First-principles data

Na₃CoSn₃S₈ (#166) by r2SCAN meta-GGA → energy separation to the next valence band of the same spin 0.01 eV
CuP₂TeO₈ (#11) by r2SCAN meta-GGA → energy separation to the next valence band of the same spin 0.01 eV
Cs₂BaU₂Se₇ (#139) by r²SCAN+rVV10 → energy separation to the next valence band of the same spin 0.00 eV
SrFeF₅ (#71) by r²SCAN+U → energy separation to the next valence band of the same spin 0.70 eV
K₂AuO₂ (#139) by r2SCAN meta-GGA → energy separation to the next valence band of the same spin 0.28 eV
CaCo3(P2O7)2 (P21/c) by r²SCAN+U → energy separation to the next valence band of the same spin 0.10 eV
RbCuFe(PO₄)₂ (#14) by r²SCAN+U → energy separation to the next valence band of the same spin 0.00 eV
MgMn4O8 (Pm) by r²SCAN+U → energy separation to the next valence band of the same spin 0.06 eV
SrRh2O6 (P-31m) by r2SCAN meta-GGA → energy separation to the next valence band of the same spin 0.00 eV
Ag₂FeF₅ (#71) by r²SCAN+U → energy separation to the next valence band of the same spin 0.07 eV
FrNiAlF6 (Imma) by r²SCAN+U → energy separation to the next valence band of the same spin 0.09 eV
C₆H₁₈Cl₂MnN₁₈O₄ (#143) by r²SCAN+rVV10 → energy separation to the next valence band of the same spin 0.00 eV, absolute VBM↑–VBM↓ separation 1.28 eV